Simulation summary

## wurtzite ZnO(0001) film sandwiched between Ti-terminated TiC(111) electrodes under short-circuit conditions, 8 cation planes thick, rock-salt TiC strained to fit the film, single domain, planes counted from the interface that the polarization points away from
r2SCAN+rVV10 results
remark: not checked against measurements; the electrode is strained by up to 5.7%; an interface reacted
mean cation Bader charge in cation plane 1: 1.23 e
mean cation Bader charge in cation plane 2: 1.24 e
mean cation Bader charge in cation plane 3: 1.26 e
mean cation Bader charge in cation plane 4: 1.26 e
mean cation Bader charge in cation plane 5: 1.26 e
mean cation Bader charge in cation plane 6: 1.27 e

## bare anatase TiO2(101), ordered monolayer of the phosphonic acid C7H9O3P (R-PO(OH)2 → RPO3H* + H*, R = benzyl, H* on a surface anion), 3.45 molecules per nm², 2 per cell
rev-vdW-DF2 results
remark: this kind of calculation missed its lab check; such tilts were far too large
mean tilt of the tails from the surface normal: 32 degrees

## zinc-blende ZnSe in F-43m, Sb on Se's site, charge -1, no free-carrier scattering
PBEsol (partly with r2SCAN force constants) + T-matrix and Boltzmann transport results
remark: the same calculation in r2SCAN missed its lab check on dopants that give free carriers; the defect's scattering is probably a little low; the change in the bonds probably reaches beyond the atoms calculated
threshold defect concentration (lowering the lattice thermal conductivity at 300 K by 10%): 6.6e+19 cm⁻³

## 4H-SiC in P63mc, Mg on Si's site next to O on C's site, 4H polytype, charge -1, spin 1/2, on the hexagonal site of C and the quasi-cubic site of Si, about Cs symmetry, nucleus: Si with 4 C at 1.88 to 1.90 Å, 2.72 Å from the atom with the most spin, mean of 2 alike
PBEsol on HSE06 geometries results
remark: the isotropic part lacks core polarization
isotropic ²⁹Si hyperfine coupling a: -34.5 MHz
axial ²⁹Si hyperfine coupling b (A∥ = a + 2b): -1.30 MHz

## reaction H$_2$O(a) + I(a) → HI(a) + OH(a) on Ni/Si-terminated (010) NiSi (axis setting b < a < c)
r2SCAN+rVV10//rev-vdW-DF2 results
remark: not checked against measurements
reaction energy (each species adsorbed separately): 0.63 eV

## GeTe in R3m, #160, polar rhombohedral phase, (01$\bar{1}$$\bar{1}$)[10$\bar{1}$1] shear, remaining stresses relaxed
RPBE results
remark: past the peak, where the crystal may have given way
true shear stress (at 5.2% shear strain): 0.63 GPa

## (0001) surface of β-Si$_3$N$_4$ with 6.0 NH$_2$ nm⁻² and 6.0 NH nm⁻², etch step (*N)2TiF2 + HF(g) + H2O(g) → (*N)TiF3 + *NH + H2O(g) (HF breaking the Ti-N back bond, with H2O as the proton's relay; once the site has reacted with 1 HF; Ti in place of the reacting Si atom; the site also has a dative bond to *NH2), A = 1.50 nm² per surface cell
RPBE//r2SCAN+rVV10 results
remark: not checked against measurements; a better way to the gas may need less
desorption energy of the gaseous product: 0.20 eV

## Si• with Ge, O and Si back bonds near the interface of HfO$_2$/SiO$_2$ on Si$_{0.5}$Ge$_{0.5}$(001) coherently strained to Si, 0.4 Å into the Si0.5Ge0.5 from interface 4, the lower (001) face of Si0.5Ge0.5 against SiO2, total charge 0, reaction: Si-H + H′2 → Si-H′ + HH′
HSE results
remark: one path at one site in one model; the products have a lower arrangement; this method missed its lab check
energy of the final state relative to the neutral passivated site alone and H2 in the gas: 0.51 eV

## bare α-quartz SiO$_2$(0001), closed by siloxane bridges, Al atom (bonded to O and 2 C, and to O of the surface) of intact adsorbed AlMe2(OiPr), θ = 0.70 nm⁻²
r2SCAN on r2SCAN+rVV10 geometries results
Bader charge of Al (ground state): 2.34 e
Bader charge of Al (with the core hole, counting its charge): 2.52 e
adsorbate's gain of Bader electrons with the core hole (which overstates the charge transfer): 0.14

## amorphous In2O3, O atom (bonded to 3 In; 2.72 Å from the defect) at interstitial H (charge -1; as H on metal; nearest metals In at 1.9 Å, In at 2.0 Å, In at 2.8 Å, In at 3.3 Å and In at 3.6 Å)
r²SCAN results
remark: not checked against measurements; a learned potential made the glass; usually not the lowest form at this charge; without the cell's charged background, about 0.2 eV higher per unit of positive charge; with the core hole its sign may differ
initial-state O 1s binding-energy shift (relative to its element's mean in the defect-free film): -0.41 eV
initial-state O 1s binding-energy shift (relative to the same atom without the defect): -0.19 eV

## a layer of atomic F on the Co/Si-terminated CoSi2(110) surface, 9.9 F atoms/nm²
rev-vdW-DF2 results
remark: this method missed its lab check on pure metals; the layer reconstructs the surface, and other reconstructions may be lower; metastable, as a structure with a displaced host atom lies lower
mean adsorption energy per F atom (F taken from gaseous HF minus ½ H2, negative if exothermic): -1.04 eV

## loss of one O atom from adsorbed MoO$_2$I$_2$ to the Mo(110) surface, leaving MoOI$_2$* and O*, at a NH precoverage of 10.7 per nm², lateral cell area: 1.12 nm²
harmonic transition-state theory on RPBE//rev-vdW-DF2 results
remark: the saddle has no imaginary mode on a rigid slab; the layer rearranges into a higher form than its reference, and a lower one may exist; may be too fast, as any rise to the separated fragments isn't counted
log10 of the reaction probability per collision from the gas (300 °C, if the layer doesn't block it): -4.1

## non-crystalline In-Zn oxide of metal composition In:Zn = 1:5, Zn atom (bonded to 4 O; 2.74 Å from the defect) at an O vacancy holding one H (charge +1; as H on metal; the missing O was bonded to 2 In and 2 Zn; nearest metals Zn at 1.9 Å, In at 2.2 Å, In at 2.4 Å, Zn at 2.7 Å and Zn at 3.6 Å)
LAK on r2SCAN geometries results
remark: such values missed their lab check; a learned potential made the glass
quadrupole coupling C_Q of ⁶⁷Zn: -25.3 MHz

## Ru substituting for Al at the coincidence interface of NiAl(110) with O-terminated α-quartz SiO2(0001), substituting on the most open Al site, one solute atom per 1.74 nm², matched at 15:8 surface cells, rotated by 30°, SiO2 strained by 2.9% and 0.8%
r²SCAN results
remark: not checked against measurements; an idealized interface, with no sites tried inside the SiO2; the partner has distorted
segregation energy from a substitutional site in bulk NiAl (negative if bound): 0.16 eV

## the reaction SiHCl3* → SiHCl2* + Cl* on Si-terminated tetragonal MoSi2(112) precovered with 5.6 I per nm², 1.24 nm² cell
RPBE//rev-vdW-DF2 results
remark: the barrier may be too high, as the path starts above the reactants' lowest state; the surface itself rearranges; the layer rearranges into a higher form than its reference, and a lower one may exist; the search may have missed a lower arrangement of the layer
energy of the transition state relative to the gas-phase reactant: 3.11 eV

## the gas-phase dissociative ionization e⁻ + CoFCl(tmeda) → CoCl(tmeda)⁺ + F + 2 e⁻, tmeda: tetramethylethylenediamine
B2GP-PLYP-D3(BJ)//ωB97X-D3(BJ) results
remark: not checked against measurements
thermochemical threshold energy at 0 K: 10.59 eV

## wurtzite AlN, Ti–Ca defect pair (TiAl–CaAl), charge -1, spin 1/2, about Cs symmetry, nucleus: Al with 4 N at 1.83 to 1.90 Å, 3.1 Å from the atom with the most spin, mean of 2 alike
HSE results
remark: the isotropic part lacks core polarization
isotropic ²⁷Al hyperfine coupling a: 15.5 MHz
axial ²⁷Al hyperfine coupling b (A∥ = a + 2b): 0.89 MHz

## amorphous In-Ga-Zn-O (In:Ga:Zn = 1:3:6), O atom (neighbours Ga at 1.82 Å (which has 3 O), Zn at 2.06 Å (5 O), In at 2.10 Å (5 O); 3.1 Å from the defect) at an O vacancy holding one H (charge 0; as H on metal; the missing O was bonded to 1 In, 2 Ga and 1 Zn; nearest metals Zn at 1.7 Å, Ga at 1.9 Å, Ga at 2.3 Å, In at 2.7 Å and Ga at 3.2 Å)
LAK on r2SCAN geometries results
remark: not checked against measurements; a learned potential made the glass; it may ionize in a larger cell; this form is never the stable one in HSE06
isotropic ¹⁷O hyperfine coupling: -70.8 MHz
principal ¹⁷O hyperfine value (smallest in size): -60.9 MHz
principal ¹⁷O hyperfine value (middle in size): -61.2 MHz
principal ¹⁷O hyperfine value (largest in size): -90.3 MHz

## S impurity at the hcp-Ru Σ13(31$\bar{4}$0)[0001] STGB, 0.83 nm² per solute atom
RPBE results
remark: the same calculation in r2SCAN missed its lab check
segregation energy from a substitutional site in bulk Ru (negative if bound) (most stable site): -2.18 eV

## w-Zn$_{0.67}$Mg$_{0.33}$O with 8.33% S on the anion sublattice, 0 GPa, Zn$_{32}$Mg$_{16}$O$_{44}$S$_4$ quasirandom supercell, single configuration
r²SCAN results
remark: not checked against measurements
static permittivity perpendicular to c (at fixed strain): 7.64
static permittivity along c (at fixed strain): 8.71

## GaInO$_4$Zn in R3m, #160, B interstitial (B$_\text{i}$), ordered host, 1×10²⁰ defects per cm³ in charge state +3, at 300 K, within the RTA, excluding free-carrier scattering
PBEsol (partly with r2SCAN force constants) + T-matrix and Boltzmann transport results
remark: the same calculation in r2SCAN missed its lab check on dopants that give free carriers; the defect's scattering is probably a little low; the real, disordered material conducts heat much less well
phonon frequency (below which 50% of the heat is carried): 1.2 THz
phonon mean free path (below which 50% of the heat is carried): 230 nm

## baddeleyite (O$_2$Zr), Ge–Ge defect pair (GeZr–GeZr), charge state +1, total spin 1/2, approximate point group Ci (-1)
PBEsol on HSE06 geometries results
net spin on all the Ge atoms: -0.01 electrons
net spin on all the O atoms: 1.01 electrons
net spin on all the Zr atoms: 0.00 electrons

## non-crystalline Ga-Zn oxide of metal composition Ga:Zn = 1:1, O atom (neighbours Ga at 1.82 Å (which has 4 O), Ga at 1.83 Å (4 O), Zn at 1.93 Å (4 O)), quenched, defect-free, sample ID 5
r²SCAN results
remark: not checked against measurements; a learned potential made the glass
initial-state O 1s binding-energy shift (relative to its element's mean in the defect-free film): 0.09 eV

## the reaction Al(CH3)2* + RhCl(CO)2* → Al(CH3)2Cl* + Rh(CO)2* on Rh(211)
harmonic transition-state theory on RPBE//rev-vdW-DF2 results
remark: further bonds break past the saddle
log10 of the forward rate constant in s⁻¹ (200 °C, per site at unit coverages): 8.3
log10 of the forward rate constant in s⁻¹ (300 °C, per site at unit coverages): 9.0
log10 of the forward rate constant in s⁻¹ (400 °C, per site at unit coverages): 9.4
log10 of the backward rate constant in s⁻¹ (300 °C, per site at unit coverages): 4.3

## gaseous SiCl2(NCO), name: dichloro(isocyanato)silicon
G0W0@ωB97X-D3(BJ)//ωB97X-D3(BJ) results
remark: not checked against measurements
binding energy of occupied level 1 (counted from the highest, with levels of like energy grouped): 9.3 eV
binding energy of occupied level 2 (counted from the highest, with levels of like energy grouped): 11.8 eV
binding energy of occupied level 3 (counted from the highest, with levels of like energy grouped): 12.2 eV
binding energy of occupied level 4 (counted from the highest, with levels of like energy grouped): 12.3 eV
binding energy of occupied level 5 (counted from the highest, with levels of like energy grouped): 12.4 eV
binding energy of occupied level 6 (counted from the highest, with levels of like energy grouped): 12.8 eV

## the gas-phase dissociative ionization e⁻ + ScCl2(OSiMe3) → ScCl2 + OSiMe3⁺ (rearranged) + 2 e⁻
PBE0-D3(BJ)//ωB97X-D3(BJ) results
remark: not checked against measurements
thermochemical threshold energy at 0 K: 11.80 eV

## aqueous complex formation ([Y(H$_2$PO$_4$)(H$_2$O)$_7$]^2+ + H$_2$PO$_4$^- = [Y(H$_2$PO$_4$)$_2$(H$_2$O)$_6$]^+ + H$_2$O), ligand, in any protonation state: phosphate
PBE0-D3(BJ)/SMD//B3LYP-D4 with no outer waters results
remark: the same calculation in ωB97M-V/SMD missed its lab check; the method's mean absolute error on like measurements is 10.0 log units
log10 of the binding constant at 25 °C: 9.3

## the product complex of the gas-phase ligand exchange Ni(tmeda)Cl2 + Al(CH3)3 → Ni(tmeda)(CH3)Cl + Al(CH3)2Cl, triplet; tmeda: tetramethylethylenediamine
ωB97M-V//ωB97X-D3(BJ) (ωB97X-V for some structures) results
remark: not checked against measurements
enthalpy at 298 K relative to the separated reactants: -102.8 kJ/mol

## zinc blende GaN with Li on 16.7% of the cation sites and Ta on 16.7% of the cation sites, stress-free, one quasi-random Ga32Li8Ta8N48 cell
r2SCAN+rVV10 results
effective coordination number of N: 3.8
mean bond length of N: 1.959 Å

## BiSbTe3 in P2/m, interstitial Cr, an ordered alloy
DD-RSH-CAM results
remark: a lower state may be missing; a charge may not be stable; a further charge may be stable; this method missed its lab check
highest stable charge: 2 e

## alpha-quartz GeO$_2$ in P3$_1$21, #152, Ni interstitial migration, path: the lowest for long-range travel along one line, charge +2
HSE results
remark: a rival form or path lies close; not checked against measurements
migration volume (positive if pressure raises the barrier): 4.2 Å³

## H-terminated (111) face of diamond, one H on every top C atom, ordered monolayer of the alkene C10H20 (C-H* + R-CH=CH2 → C-CH2CH2R*, R = octyl), surface density 4.56 molecules per nm², 1 in each cell
optB88-vdW on rev-vdW-DF2 geometries results
remark: not checked against measurements
reaction energy per molecule (from the uncoated surface and the gas, negative if favourable): -1.25 eV